Calculated properties

Within r2SCAN+rVV10, interstitial Si in cubic InP (F4̄3m) (remark: the guest may have taken a host atom's site) is found to have a minimum Si–P interatomic distance in charge state 0 of 2.27 Å.